Crystal & Space group & Method & Result \\
\hline
LaNpN3 & No. 62 & r2SCAN shifted to the HSE06 gap & real part of the refractive index for E ∥ a at 589 nm 3.42; refractive index for 589 nm light polarised parallel to the b-axis 3.57; nc(589 nm) 3.53 \\
TlAg2InBr6 & No. 146 & r2SCAN+rVV10 shifted to the HSE06 gap & refractive index perpendicular to the c axis at 589 nm 2.21; nc(589 nm) 2.20 \\
KAlSnS4 & No. 82 & r2SCAN+rVV10 shifted to the HSE06 gap & refractive index perpendicular to the c axis at 589 nm 2.23; nc(589 nm) 2.12 \\
K3Ir2O6 & R-3 & r2SCAN shifted to the HSE06 gap & refractive index perpendicular to the c axis at 589 nm 2.02; nc(589 nm) 1.38 \\
Ba(O2)3 & No. 15 & r2SCAN shifted to the HSE06 gap & refractive index at 589 nm in a direction 27° from the a axis 1.38; refractive index for 589 nm light polarised parallel to the b-axis 0.82; index of refraction at 589 nm for light polarized 29° from the c-axis 1.52 \\
UMoO5 & No. 15 & r2SCAN+U shifted to the HSE06 gap & nc(589 nm) 0.87; refractive index for 589 nm light polarised parallel to the b-axis 1.87; refractive index along a* (λ = 589 nm) 2.84 \\
La2AgSbS5 & No. 36 & r2SCAN shifted to the HSE06 gap & real part of the refractive index for E ∥ a at 589 nm 3.32; refractive index for 589 nm light polarised parallel to the b-axis 3.06; nc(589 nm) 3.15 \\
Ra3RhO6 & No. 12 & r2SCAN shifted to the HSE06 gap & refractive index for 589 nm light polarised parallel to the b-axis 3.36; index of refraction at 589 nm for light polarized 24° from the c-axis 3.44; refractive index at 589 nm in a direction 57° from the a axis 4.00 \\
ordered Ba0.8Ca0.2S & No. 166 & r2SCAN+rVV10 shifted to the HSE06 gap & refractive index perpendicular to the c axis at 589 nm 2.21; nc(589 nm) 2.22 \\
K2Nb3Cl9 & C2/m & r2SCAN+rVV10 shifted to the HSE06 gap & principal refractive index at 589 nm (axis nearly normal to the ab plane) 1.90; refractive index for 589 nm light polarised parallel to the b-axis 1.97; refractive index at 589 nm in a direction 4° from the a axis 2.05 \\
terbium tantalate & No. 13 & r2SCAN shifted to the HSE06 gap & index of refraction at 589 nm for light polarized 15° from the c-axis 2.02; refractive index for 589 nm light polarised parallel to the b-axis 2.05; refractive index at 589 nm in a direction 22° from the a axis 2.15 \\
KCaP3O9 & No. 62 & r2SCAN shifted to the HSE06 gap & real part of the refractive index for E ∥ a at 589 nm 1.51; refractive index for 589 nm light polarised parallel to the b-axis 1.49; nc(589 nm) 1.50 \\